Calculated properties

Crystal & Space group & System & Method & Remark & Result \\
\hline
Ru & P63/mmc & substitutional-interstitial Al-B pair (Al on the Ru site), 96-atom host supercell & r²SCAN & not checked against measurements; the interaction reaches far, so further shells and periodic images may matter & binding energy (of the most stable configuration found, positive if they attract) 0.137 eV \\
Mo & Im-3m & H-P pair (interstitial H and P on Mo's site), 108-site supercell, 4.21 Å apart, sharing 1 host neighbour, H beside 4 Mo & RPBE on rescaled r2SCAN geometries & not checked against measurements; may not be converged with the k-mesh & binding energy (positive if they attract) 0.033 eV \\